Calculated properties

* MgO [Fm-3m], Al on Mg's site next to Na on Mg's site, charge 0: r2SCAN (remark: such values missed their lab check, which had only other elements) average change in magnesium 2p binding energy from its perfect-crystal value for 3 atoms 3.9 Å from the defect center (initial-state approximation) -0.10 eV, ΔEB(Mg 2p) w.r.t. perfect bulk (initial-state approx., 1 atom, 4.4 Å from defect center) -0.08 eV
* Zn/Ge co-doped rocksalt GaN with 25% Zn and 25% Ge on the cation sites, zero pressure, one Ga24Zn12Ge12N48 SQS: HSE06 on r2SCAN+rVV10 geometries (remark: the same calculation in r2SCAN+rVV10 missed its lab check) relative energy with respect to the wurtzite phase 825.6 meV per formula unit
* Co-for-Si substitution at the CSL interface of tetragonal MoSi2(110) and TiN(111) (Ti-terminated), one solute atom per 0.71 nm², with TiN strained 0.9% and 0.6% to fit a 4:9 surface-cell match at 0.1° rotation: PBEsol (remark: not checked against measurements; an idealized interface, with no sites tried inside the TiN) lowest segregation energy, referenced to a substitutional site in bulk MoSi2 (negative values favour segregation) -1.09 eV
* gaseous CuCp(PF3), name: (cyclopentadienyl)(trifluorophosphine)copper: binary-encounter-Bethe (BEB) theory on G0W0 levels//ωB97X-D3(BJ) (remark: not checked against measurements) Maxwellian electron-impact ionization rate coefficient at Te = 2 eV 7.4e-16 m³/s, Maxwellian electron-impact ionization rate coefficient at Te = 3 eV 4.6e-15 m³/s, Maxwellian electron-impact ionization rate coefficient at Te = 5 eV 2.6e-14 m³/s, Maxwellian electron-impact ionization rate coefficient at Te = 10 eV 1.3e-13 m³/s